DFT results

KNaPdSe2 (space group Cmc21) by GGA-PBEsol => a 3.752 Å, unit-cell parameter b 11.38 Å, c 11.51 Å, ρ_calc 4.411 g/cm^3, mean nearest-neighbour distance 2.719 Å, smallest interatomic separation 2.467 Å
MnFe4Ni15 (space group P4/mmm) by TASK => density of states N(E) averaged over approximately EF ± 0.4 eV 0.550 states/eV per atom, spin polarization ratio near the Fermi energy -50.03 %, max. atomic spin moment ms 3.833 μB
Rb2NaCuF6 (space group Fm-3m) by DD-RSH-CAM => calculated band gap 8.65 eV
ZrTeHI, Sb_Te center in a sheet, site fraction 1/9 by r²SCAN => net spin magnetic moment per cell 1 μB, max. atomic spin moment ms 0.296 μB
VMn2Co (space group Fm-3m) by LDA (remark: doubtful) => calculated band gap 0.00 eV
rhombohedral perovskite LaCuO3, Mg_La center, Mg doping level: 25% by GGA-PBEsol => density of states N(E) averaged over approximately EF ± 0.4 eV 0.302 states/eV per atom
Ba3Sc2WO9 (space group P-3m1), neutral V_O center (next to 1 W), vs. pure elements, 30 atoms/cell by WC (remark: doubtful: it includes the strain energy of another functional's geometry) => ΔEf 6.41 eV
HfPd2Sn, film, in (110) orientation,, t ≈ 9 Å, outermost Hf atoms replaced with Zr by rMS-RPBEl => density of states N(E) averaged over approximately EF ± 0.2 eV 0.603 states/eV per atom
ilmenite-type cadmium metastannate, Rh_Sn center, site fraction 1/8 by r2SCAN+D3(BJ)-ATM (remark: doubtful: the run may have ended in a false, metastable or unconverged electronic or spin state) => max. atomic spin moment ms 0.545 μB
Mg3YCu8 (space group P1), neutral V_Mg center (next to 12 Cu, 1 Mg and 3 Y), 36-atom host supercell by HSE06 => density of states N(E) averaged over approximately EF ± 0.4 eV 0.381 states/eV per atom
Pb3Sn2S3Se2 (space group I4mm) by HSE06 => atomic volume 27.3 Å3/atom
Ag4TiSiTe6 (space group Cm) by HSE06 => calculated band gap 0.81 eV
Nb2CN (space group Cmc21), neutral Nb vacancy, 32-atom cell by HSE06 => density of states N(E) averaged over approximately EF ± 0.4 eV 0.351 states/eV per atom
MoPt2 (space group Immm), (100) surface, 9.6 Å film by rev-vdW-DF2 (remark: doubtful: it includes the strain energy of another functional's geometry) => surface energy γ 2.68 J/m²
Sr3Rh2Zn (space group R-3c) by HISS => density of states N(E) averaged over approximately EF ± 0.4 eV 0.332 states/eV per atom
Ca2In5Ga (space group I4/mmm), Pb substituting for In (next to 4 Ca, 2 Ga and 6 In), 1 in 20 by HSE06 => density of states N(E) averaged over approximately EF ± 0.4 eV 0.432 states/eV per atom
Rb2LiRhH6 (space group P-3m1) by TM => calculated minimum direct band gap 3.277 eV
Sr3TaAl2O9 (space group P-3m1), Ge_Al center, site fraction 1/6 by r²SCAN => ΔE_sub 1.93 eV
La3PdPt3Ga4 (space group Imm2) by PET-MAD-S 1.6 (machine-learned potential) => atomic volume 21.4 Å3/atom
Ge6SnSe8, neutral Se vacancy (next to 2 Ge and 1 Sn) in a sheet, 30-atom cell, from the pure elements by GAM (remark: doubtful: it includes the strain energy of another functional's geometry) => ΔEf 0.38 eV
Ni3AuIn8 (space group Ibam) by HSE06 => density of states N(E) averaged over approximately EF ± 0.4 eV 0.366 states/eV per atom
HfSn2GeO8(100) surface (space group Cmmm), slab thickness = 9.9 Å by WC (remark: doubtful: it includes the strain energy of another functional's geometry) => surface energy γ 1.10 J/m²
Nb2AgF12, O_F center (site 3 of 6) in a sheet, site fraction 1/24 by SevenNet-l3i5 (machine-learned potential) => ΔE_sub 2.97 eV
Sr3Cu2Fe2As4 (space group P-3m1), neutral V_Sr center (next to 6 As, 3 Cu and 3 Fe), vs. pure elements, 33 atoms/cell by PET-OMat-S (machine-learned potential) => ΔEf 2.89 eV